Compound  System  Method  Remark  Result
an isolated pair of neutral Fe and Te atoms  lowest electronic state found, relative to the separate atoms  scalar-relativistic Hartree-Fock  not checked against measurements  interaction potential at an internuclear distance of 0.7 Å 654.4 eV; interaction potential at an internuclear distance of 0.8 Å 408.2 eV; interaction potential at an internuclear distance of 0.9 Å 262.9 eV; interaction potential at an internuclear distance of 1 Å 171.0 eV; interaction potential at an internuclear distance of 1.1 Å 112.1 eV; interaction potential at an internuclear distance of 1.2 Å 73.74 eV
Co + Br system (two neutral atoms in free space)  lowest electronic state found, relative to the separate atoms  scalar-relativistic r2SCAN  not checked against measurements; r2SCAN's free Co atom has a configuration that isn't the lowest in CCSD(T)  interaction potential at an internuclear distance of 1.5 Å 6.936 eV; interaction potential at an internuclear distance of 1.6 Å 2.746 eV; interaction potential at an internuclear distance of 1.8 Å -1.640 eV; interaction potential at an internuclear distance of 2 Å -3.205 eV
H + Sr system (two neutral atoms in free space)  lowest electronic state found, relative to the separate atoms  scalar-relativistic MP2  not checked against measurements  interaction potential at an internuclear distance of 0.25 Å 502.2 eV; interaction potential at an internuclear distance of 0.3 Å 344.2 eV; interaction potential at an internuclear distance of 0.35 Å 249.2 eV; interaction potential at an internuclear distance of 0.4 Å 186.4 eV; interaction potential at an internuclear distance of 0.45 Å 141.9 eV; interaction potential at an internuclear distance of 0.5 Å 109.1 eV
K + Bi system (two neutral atoms in free space)  lowest electronic state found, relative to the separate atoms  scalar-relativistic Hartree-Fock  not checked against measurements; lacks spin-orbit coupling, which matters here  interaction potential at an internuclear distance of 1.8 Å 13.59 eV; interaction potential at an internuclear distance of 2 Å 7.760 eV; interaction potential at an internuclear distance of 2.2 Å 4.752 eV; interaction potential at an internuclear distance of 2.4 Å 2.587 eV; interaction potential at an internuclear distance of 2.6 Å 1.366 eV; interaction potential at an internuclear distance of 2.8 Å 0.668 eV
F + Na system (two neutral atoms in free space)  lowest electronic state found, relative to the separate atoms  scalar-relativistic ωB97M-V  not checked against measurements  interaction potential at an internuclear distance of 1.4 Å -0.616 eV; interaction potential at an internuclear distance of 1.5 Å -2.607 eV
Kr + Sn system (two neutral atoms in free space)  lowest electronic state found, relative to the separate atoms  scalar-relativistic Hartree-Fock  not checked against measurements  interaction potential at an internuclear distance of 0.7 Å 916.3 eV; interaction potential at an internuclear distance of 0.8 Å 561.1 eV; interaction potential at an internuclear distance of 0.9 Å 347.2 eV; interaction potential at an internuclear distance of 1 Å 222.3 eV; interaction potential at an internuclear distance of 1.1 Å 147.7 eV; interaction potential at an internuclear distance of 1.2 Å 100.9 eV
Ni + Mo system (two neutral atoms in free space)  lowest electronic state found, relative to the separate atoms  scalar-relativistic r2SCAN  not checked against measurements  interaction potential at an internuclear distance of 0.6 Å 1011.8 eV; interaction potential at an internuclear distance of 0.7 Å 542.7 eV; interaction potential at an internuclear distance of 0.8 Å 304.8 eV; interaction potential at an internuclear distance of 0.9 Å 178.7 eV; interaction potential at an internuclear distance of 1 Å 107.3 eV; interaction potential at an internuclear distance of 1.1 Å 64.80 eV
Ge + Sb system (two neutral atoms in free space)  lowest electronic state found, relative to the separate atoms  scalar-relativistic Hartree-Fock  not checked against measurements  interaction potential at an internuclear distance of 0.3 Å 9852.8 eV; interaction potential at an internuclear distance of 0.35 Å 6648.1 eV; interaction potential at an internuclear distance of 0.4 Å 4701.6 eV; interaction potential at an internuclear distance of 0.45 Å 3318.7 eV; interaction potential at an internuclear distance of 0.5 Å 2374.5 eV; interaction potential at an internuclear distance of 0.6 Å 1321.1 eV
O + Kr system (two neutral atoms in free space)  lowest electronic state found, relative to the separate atoms  scalar-relativistic r2SCAN  not checked against measurements  interaction potential at an internuclear distance of 1 Å 42.70 eV; interaction potential at an internuclear distance of 1.1 Å 24.56 eV; interaction potential at an internuclear distance of 1.2 Å 14.07 eV; interaction potential at an internuclear distance of 1.3 Å 8.050 eV; interaction potential at an internuclear distance of 1.4 Å 4.646 eV; interaction potential at an internuclear distance of 1.5 Å 2.771 eV
Pt + Au system (two neutral atoms in free space)  lowest electronic state found, relative to the separate atoms  scalar-relativistic ωB97M-V  not checked against measurements; lacks spin-orbit coupling, which matters here  interaction potential at an internuclear distance of 2 Å 1.137 eV; interaction potential at an internuclear distance of 2.2 Å -1.368 eV; interaction potential at an internuclear distance of 2.4 Å -2.123 eV
Te + Au system (two neutral atoms in free space)  lowest electronic state found, relative to the separate atoms  scalar-relativistic PBE0  not checked against measurements  interaction potential at an internuclear distance of 0.9 Å 534.9 eV; interaction potential at an internuclear distance of 1 Å 339.8 eV; interaction potential at an internuclear distance of 1.1 Å 217.0 eV; interaction potential at an internuclear distance of 1.2 Å 139.2 eV; interaction potential at an internuclear distance of 1.3 Å 89.03 eV; interaction potential at an internuclear distance of 1.4 Å 56.46 eV
Zn + Ir system (two neutral atoms in free space)  lowest electronic state found, relative to the separate atoms  scalar-relativistic ωB97M-V  not checked against measurements  interaction potential at an internuclear distance of 0.35 Å 8044.9 eV; interaction potential at an internuclear distance of 0.4 Å 5459.3 eV; interaction potential at an internuclear distance of 0.45 Å 3837.8 eV; interaction potential at an internuclear distance of 0.5 Å 2760.1 eV; interaction potential at an internuclear distance of 0.6 Å 1452.9 eV; interaction potential at an internuclear distance of 0.7 Å 791.3 eV
Ne + Rh system (two neutral atoms in free space)  lowest electronic state found, relative to the separate atoms  scalar-relativistic Hartree-Fock  not checked against measurements  interaction potential at an internuclear distance of 0.2 Å 8441.7 eV; interaction potential at an internuclear distance of 0.25 Å 5208.2 eV; interaction potential at an internuclear distance of 0.3 Å 3391.8 eV; interaction potential at an internuclear distance of 0.35 Å 2327.5 eV; interaction potential at an internuclear distance of 0.4 Å 1667.5 eV; interaction potential at an internuclear distance of 0.45 Å 1221.7 eV
As + Cd system (two neutral atoms in free space)  lowest electronic state found, relative to the separate atoms  scalar-relativistic MP2  not checked against measurements  interaction potential at an internuclear distance of 1.4 Å 29.06 eV; interaction potential at an internuclear distance of 1.5 Å 18.90 eV; interaction potential at an internuclear distance of 1.6 Å 12.31 eV; interaction potential at an internuclear distance of 1.8 Å 5.193 eV; interaction potential at an internuclear distance of 2 Å 2.250 eV; interaction potential at an internuclear distance of 2.2 Å 0.917 eV
Al + Rb system (two neutral atoms in free space)  lowest electronic state found, relative to the separate atoms  scalar-relativistic r2SCAN  not checked against measurements  interaction potential at an internuclear distance of 1.1 Å 73.46 eV; interaction potential at an internuclear distance of 1.2 Å 51.39 eV; interaction potential at an internuclear distance of 1.3 Å 35.81 eV; interaction potential at an internuclear distance of 1.4 Å 24.98 eV; interaction potential at an internuclear distance of 1.5 Å 17.53 eV; interaction potential at an internuclear distance of 1.6 Å 12.41 eV
S + I system (two neutral atoms in free space)  lowest electronic state found, relative to the separate atoms  scalar-relativistic LDA  not checked against measurements  interaction potential at an internuclear distance of 1.2 Å 68.71 eV; interaction potential at an internuclear distance of 1.3 Å 45.05 eV; interaction potential at an internuclear distance of 1.4 Å 28.47 eV; interaction potential at an internuclear distance of 1.5 Å 17.07 eV; interaction potential at an internuclear distance of 1.6 Å 9.372 eV; interaction potential at an internuclear distance of 1.8 Å 0.957 eV
Nb + Te system (two neutral atoms in free space)  lowest electronic state found, relative to the separate atoms  scalar-relativistic LDA  not checked against measurements  interaction potential at an internuclear distance of 0.35 Å 8333.6 eV; interaction potential at an internuclear distance of 0.4 Å 5712.4 eV; interaction potential at an internuclear distance of 0.45 Å 4091.8 eV; interaction potential at an internuclear distance of 0.5 Å 3041.1 eV; interaction potential at an internuclear distance of 0.6 Å 1751.4 eV; interaction potential at an internuclear distance of 0.7 Å 1018.6 eV
Sr + Hf system (two neutral atoms in free space)  lowest electronic state found, relative to the separate atoms  scalar-relativistic CCSD(T)  not checked against measurements; lacks spin-orbit coupling, which matters here  interaction potential at an internuclear distance of 1.8 Å 10.23 eV; interaction potential at an internuclear distance of 2 Å 5.115 eV; interaction potential at an internuclear distance of 2.2 Å 2.798 eV; interaction potential at an internuclear distance of 2.4 Å 1.604 eV; interaction potential at an internuclear distance of 2.6 Å 0.718 eV; interaction potential at an internuclear distance of 2.8 Å 0.269 eV
B + Ge system (two neutral atoms in free space)  lowest electronic state found, relative to the separate atoms  scalar-relativistic ωB97M-V  not checked against measurements  interaction potential at an internuclear distance of 0.8 Å 70.74 eV; interaction potential at an internuclear distance of 0.9 Å 45.18 eV; interaction potential at an internuclear distance of 1 Å 29.15 eV; interaction potential at an internuclear distance of 1.1 Å 18.61 eV; interaction potential at an internuclear distance of 1.2 Å 11.34 eV; interaction potential at an internuclear distance of 1.3 Å 6.187 eV
an isolated pair of neutral Cl and K atoms  lowest electronic state found, relative to the separate atoms  scalar-relativistic r2SCAN  not checked against measurements  interaction potential at an internuclear distance of 0.15 Å 11261.2 eV; interaction potential at an internuclear distance of 0.2 Å 6467.0 eV; interaction potential at an internuclear distance of 0.25 Å 4124.3 eV; interaction potential at an internuclear distance of 0.3 Å 2841.3 eV; interaction potential at an internuclear distance of 0.35 Å 1960.1 eV; interaction potential at an internuclear distance of 0.4 Å 1390.0 eV
an isolated pair of neutral Ar and Ca atoms  lowest electronic state found, relative to the separate atoms  scalar-relativistic MP2  not checked against measurements  interaction potential at an internuclear distance of 1.1 Å 67.17 eV; interaction potential at an internuclear distance of 1.2 Å 48.57 eV; interaction potential at an internuclear distance of 1.3 Å 34.93 eV; interaction potential at an internuclear distance of 1.4 Å 25.23 eV; interaction potential at an internuclear distance of 1.5 Å 18.18 eV; interaction potential at an internuclear distance of 1.6 Å 13.02 eV
F + Ca system (two neutral atoms in free space)  lowest electronic state found, relative to the separate atoms  scalar-relativistic r2SCAN  not checked against measurements  interaction potential at an internuclear distance of 1.5 Å -2.709 eV; interaction potential at an internuclear distance of 1.6 Å -4.394 eV
F + Lu system (two neutral atoms in free space)  lowest electronic state found, relative to the separate atoms  scalar-relativistic CCSD(T)  not checked against measurements  interaction potential at an internuclear distance of 0.5 Å 925.3 eV; interaction potential at an internuclear distance of 0.6 Å 502.2 eV; interaction potential at an internuclear distance of 0.7 Å 277.4 eV; interaction potential at an internuclear distance of 0.8 Å 156.9 eV; interaction potential at an internuclear distance of 0.9 Å 91.17 eV; interaction potential at an internuclear distance of 1 Å 53.50 eV
an isolated pair of neutral F and I atoms  lowest electronic state found, relative to the separate atoms  scalar-relativistic PBE0  not checked against measurements  interaction potential at an internuclear distance of 1.8 Å -2.772 eV
Cu + Rb system (two neutral atoms in free space)  lowest electronic state found, relative to the separate atoms  scalar-relativistic Hartree-Fock  not checked against measurements  interaction potential at an internuclear distance of 1.2 Å 47.95 eV; interaction potential at an internuclear distance of 1.3 Å 31.94 eV; interaction potential at an internuclear distance of 1.4 Å 21.56 eV; interaction potential at an internuclear distance of 1.5 Å 14.78 eV; interaction potential at an internuclear distance of 1.6 Å 10.32 eV; interaction potential at an internuclear distance of 1.8 Å 5.389 eV
Y + Lu system (two neutral atoms in free space)  lowest electronic state found, relative to the separate atoms  scalar-relativistic MP2  not checked against measurements  interaction potential at an internuclear distance of 0.4 Å 6418.5 eV; interaction potential at an internuclear distance of 0.45 Å 4525.1 eV; interaction potential at an internuclear distance of 0.6 Å 1679.1 eV; interaction potential at an internuclear distance of 0.7 Å 943.5 eV; interaction potential at an internuclear distance of 0.8 Å 563.3 eV; interaction potential at an internuclear distance of 0.9 Å 345.7 eV
an isolated pair of neutral Mg and K atoms  lowest electronic state found, relative to the separate atoms  scalar-relativistic CCSD(T)  not checked against measurements  interaction potential at an internuclear distance of 0.9 Å 101.7 eV; interaction potential at an internuclear distance of 1 Å 73.10 eV; interaction potential at an internuclear distance of 1.1 Å 51.81 eV; interaction potential at an internuclear distance of 1.2 Å 36.35 eV; interaction potential at an internuclear distance of 1.3 Å 25.58 eV; interaction potential at an internuclear distance of 1.4 Å 18.25 eV
Li + Os system (two neutral atoms in free space)  lowest electronic state found, relative to the separate atoms  scalar-relativistic CCSD(T)  not checked against measurements  interaction potential at an internuclear distance of 0.4 Å 709.2 eV; interaction potential at an internuclear distance of 0.45 Å 507.3 eV; interaction potential at an internuclear distance of 0.5 Å 369.6 eV; interaction potential at an internuclear distance of 0.6 Å 206.3 eV
K + Fe system (two neutral atoms in free space)  lowest electronic state found, relative to the separate atoms  scalar-relativistic PBE0  not checked against measurements  interaction potential at an internuclear distance of 1.1 Å 43.20 eV; interaction potential at an internuclear distance of 1.2 Å 28.11 eV; interaction potential at an internuclear distance of 1.3 Å 18.34 eV; interaction potential at an internuclear distance of 1.4 Å 12.09 eV; interaction potential at an internuclear distance of 1.5 Å 8.196 eV; interaction potential at an internuclear distance of 1.6 Å 5.621 eV
Br + Ta system (two neutral atoms in free space)  lowest electronic state found, relative to the separate atoms  scalar-relativistic ωB97M-V  not checked against measurements; lacks spin-orbit coupling, which matters here  interaction potential at an internuclear distance of 1.1 Å 132.2 eV; interaction potential at an internuclear distance of 1.2 Å 86.81 eV; interaction potential at an internuclear distance of 1.3 Å 55.90 eV; interaction potential at an internuclear distance of 1.4 Å 35.51 eV; interaction potential at an internuclear distance of 1.5 Å 21.97 eV; interaction potential at an internuclear distance of 1.6 Å 12.89 eV
Cl + Ru system (two neutral atoms in free space)  lowest electronic state found, relative to the separate atoms  scalar-relativistic PBE0  not checked against measurements  interaction potential at an internuclear distance of 2 Å -3.081 eV
an isolated pair of neutral Sn and Ta atoms  lowest electronic state found, relative to the separate atoms  scalar-relativistic MP2  not checked against measurements; lacks spin-orbit coupling, which matters here  interaction potential at an internuclear distance of 2 Å 1.307 eV; interaction potential at an internuclear distance of 2.2 Å -1.137 eV; interaction potential at an internuclear distance of 2.4 Å -1.466 eV